First-principles data

[r2SCAN+rVV10] SiHCl3 adsorbed on bare GaAs(110), coverage 0.74 per nm², intact (remark: this method missed its lab check; at best metastable, as a reacted form is lower in r2SCAN+rVV10): adsorption energy, negative when adsorption is favourable = -0.49 eV
[r2SCAN on HSE06 geometries] wurtzite GaN, gold interstitial defect, charge 0, spin 1/2, about C1 symmetry, nucleus: N with 4 Ga at 1.91 to 1.97 Å, 1.91 Å from the atom with the most spin (remark: in a test radical the isotropic part was over 25% off the all-electron value): isotropic hyperfine parameter A_iso of ¹⁴N = 33.0 MHz, ¹⁴N anisotropic hyperfine constant b (A∥ = a + 2b) = 4.40 MHz
[r2SCAN+rVV10 with HSE06 band edges] BiSbTe3 in P2/m, monoclinic, palladium interstitial defect, an ordered alloy, in the growth that favours it most, with chemical potentials relative to the elements of -0.87 eV for Pd (remark: an unsure finite-size correction; a lower state may be missing; the defect may not keep this charge in a larger cell; not checked against measurements): E_f(q = +4, EF = E_VBM) = 1.93 eV, E_f(q = +3, EF = E_VBM) = 1.79 eV, E_f(q = +1, EF = E_VBM) = 1.30 eV
[PBEsol on rescaled r2SCAN geometries] AlTi in P4/mmm, tetragonal, freestanding 1.39 nm (111) film, indices of the four-atom cell, 6 atomic layers (remark: this method missed its lab check on elements' work functions): WF = 4.39 eV
[DD-PBE0 on HSE06 geometries] monoclinic Ga2O3, iron–fluorine complex (Fe_Ga–F_O), charge 0, spin 2, on the O site with 3 Ga at a mean 1.91 Å and the Ga site with 6 O at a mean 2.00 Å, about C1 symmetry, nucleus: O with 3 Ga at 1.84 to 2.03 Å and 1 Fe at 2.13 Å, 2.13 Å from the atom with the most spin: isotropic hyperfine parameter a for ¹⁷O = -10.8 MHz, uniaxial hyperfine constant b of the oxygen-17 nucleus (A∥ = a + 2b) = -2.14 MHz, N↑ − N↓ in the atom's Voronoi cell = 0.041 electrons
[r²SCAN] an extra Rh atom in amorphous Nb2O5, charge +3, mean over cells' lowest sites (remark: this method missed its lab check; a learned potential made the glass): nearest-neighbor distance of Rh = 1.92 Å
[r2SCAN+rVV10] one Cd atom on a free-standing 1H-WS2 sheet missing one complete WS_6 trigonal prism (remark: not checked against measurements; the empty opening is metastable; the atom falls into the opening, which then holds it; leaving the opening costs more): activation energy for penetration of the sheet from the site where it lands = 0.00 eV
[r²SCAN] ZnTe in F-43m, interstitial H, charge -1, C2v symmetry, local vibrational mode: the highest of 4, an asymmetric Zn-H-Zn stretch: mode kinetic energy fraction on the defect H = 0.99, angle of the mode eigenvector to a ⟨110⟩ axis at the defect's hydrogen atom = 2 degrees